Compound, Symmetry, System, Theory, Remark, Result
InGaZnO4 (indium gallium zinc oxide), P2/m, "hydrogen–fluorine defect pair (H_i–F_i), an ordered alloy", DFT-HSE06, shallow levels aren't counted, lower limit of the stable charge-state range 0 e
intermetallic MgMnRh4Ga2 (001), P4/mmm, "MgGa termination above 2 Rh and, on the other side, 2 Rh termination above MnGa", DFT-r2SCAN, -, mean surface excess energy per unit area 2.17 J m⁻²; average isotropic surface stress (positive = tensile) 0.9 N/m
Y6FeSb2 (yttrium iron antimonide), P-62m, "(10-10) surface plane, Y termination above Sb and Y", r2SCAN+rVV10, -, mean tensile surface stress (τ_11 + τ_22)/2 0.1 N/m
diopside (CaMgSi2O6), C2/c, magnesium vacancy defect, r2SCAN with HSE06 band edges, further charges may be stable, number of unpaired electrons (q = +2) 0.00; number of unpaired electrons (q = -1) 1; number of unpaired electrons (q = -2) 0.00
Ag3AuSeS, I213, "gold vacancy defect, in the growth that favours it most", r2SCAN with HSE06 band edges, -, formation energy in the +1 charge state with the Fermi level at the valence band maximum 0.56 eV; formation energy in the -1 charge state with the Fermi level at the valence band maximum 1.18 eV
CsPrS2 (cesium praseodymium sulfide), R-3m, cesium vacancy defect, r2SCAN+rVV10 with HSE06 band edges, further charges may be stable; 4f levels left out, (−/0) defect level above the top of the valence band 0.40 eV; (−/0) defect level below the bottom of the conduction band 2.60 eV
monoclinic ZrO2, P21/c, Ge on Zr's site next to Ge on Zr's site, DFT-HSE06, -, metastable (−/0) defect level above the top of the valence band 4.07 eV; metastable (−/0) defect level below the bottom of the conduction band 1.14 eV; metastable (2−/−) defect level above the top of the valence band 3.33 eV; metastable (2−/−) defect level below the bottom of the conduction band 1.88 eV; metastable (3−/2−) defect level above the top of the valence band 4.45 eV; metastable (3−/2−) defect level below the bottom of the conduction band 0.76 eV
Sb3AsS6, Cmc21, -, r2SCAN+rVV10, -, monolayer E_vac − E_VBM 6.31 eV; monolayer EA 4.30 eV; monolayer thickness t (top to bottom atomic plane) 7.28 Å; interlayer spacing in the crystal 7.77 Å; minimum interatomic separation between neighbouring layers 3.32 Å
intermetallic La5Bi3 (10-11), P63/mcm, "2 La termination above Bi and, on the other side, Bi termination above La", r2SCAN+rVV10, -, mean surface excess energy per unit area 0.99 J m⁻²; average isotropic surface stress (positive = tensile) 0.9 N/m
wurtzite GaN, P63mc, Sn on Ga's site next to Zn on Ga's site, DFT-r2SCAN, -, E(d = 4.5 Å) − E(nearest pair) for q = 0 (lowest found) 0.14 eV
CaAl12Si4O27 (11-22), P-3, "O (out of 3 O) termination above a half layer of O, 2 O (out of 3 O) and O", DFT-r2SCAN, -, outward displacement of the outermost O atoms relative to the slab centre -0.03 Å
MgCN2, R-3m, interstitial nitrogen, r2SCAN with HSE06 band edges, -, number of unpaired electrons (q = +1) 0.00; number of unpaired electrons (q = 0) 1; number of unpaired electrons (q = -1) 0.00; number of unpaired electrons (q = -3) 0.00
BaTi2O5 (barium titanium oxide), C2, "(001) surface plane, a half layer of Ba termination above O, from the bulk band edges", DFT-HSE06, -, E_vac − E_VBM 5.28 eV
RhVSe4, Cm, -, r2SCAN+rVV10, -, NN V–Se separation 2.32 Å; NN Rh–Se separation 2.46 Å
AuTe2F, Cm, -, r2SCAN+rVV10, -, ΔE_f -0.68 eV atom⁻¹
Mg2CdSe3 (magnesium cadmium selenide), Cc, "lithium at the magnesium position, site 4a at 0 0.08 0, in the growth that favours it most", r2SCAN+rVV10 with HSE06 band edges, -, formation energy in the +1 charge state with the Fermi level at the valence band maximum 0.91 eV; formation energy in the 0 charge state with the Fermi level at the valence band maximum 1.06 eV; formation energy in the -1 charge state with the Fermi level at the valence band maximum 1.81 eV